Crystal & System & Functional & Remark & Quadrupole coupling C_Q of ⁶⁷Zn [MHz] \\
\hline
a-InGaZnO$_{4}$ cooled at a rate of 3 × 10¹² K/s & Zn atom (bonded to 5 O; to 4 O without the defect; 2.82 Å from the defect) at interstitial H (charge +1; as a hydroxyl; nearest metals Ga at 2.5 Å, Zn at 2.7 Å, Zn at 2.7 Å, In at 2.8 Å and Zn at 2.8 Å) & LAK on r2SCAN geometries & such values missed their lab check; a learned potential made the glass & 33.6 \\